According to N12, the (100) surface plane of BeHg₃S₄ [I4̄2m] (5.6 Å slab) (remark: doubtful: it includes the strain energy of another functional's geometry) has a surface energy σ of 0.5 J m⁻².

According to DFT-PBEsol, the (100) surface plane of NiRhTaZn [I4̄m2] (7.7 Å slab) has a DOS near E_F (about ±0.2 eV) of 0.638 states/eV per atom.

At the SevenNet-l3i5 (machine-learned potential) level, the point defect Fe_In (site 1 of 8) in ordered InP₀.₅As₀.₅ [Cm] (substitution level 1/16) shows a substitutional energy of 1.1 eV.

According to DFT-PBEsol, BeTe₂Zn [Cm] (remark: doubtful) has an effective mass of electrons of 0.29 m_0.